Task: estimate the r2SCAN molecular dynamics result for the recoil ejection of GeH from the surface of dimerized Ge(100) (2×1) with a single H chemisorbed on every dimer atom (entire GeH fragment knocked perpendicularly away from the surface, initially held by 3 Ge–Ge bonds with its Ge atom 1.45 Å lower than the highest atom, lateral cell area 1.28 nm², 0 K) (remark: not checked against measurements).
Answer: estimated outward kinetic energy of the ejected GeH after a recoil of 8.04 eV 0.63 eV and estimated outward kinetic energy of the ejected GeH after a recoil of 8.482 eV 1.21 eV